* CaC2-type LuC2 (space group I4/mmm), (100) surface, 8.8 Å film: DFT (r2SCAN) density of states within about 0.2 eV of the Fermi level 0.309 states/eV per atom
* dhcp cobalt (0001) (space group P63/mmc, hexagonal), 6.0 Å film: DFT (LDA) density of states within about 0.2 eV of the Fermi level 1.217 states/eV per atom, spin polarisation near the Fermi level -71.67 %, largest spin moment on one atom 1.659 μB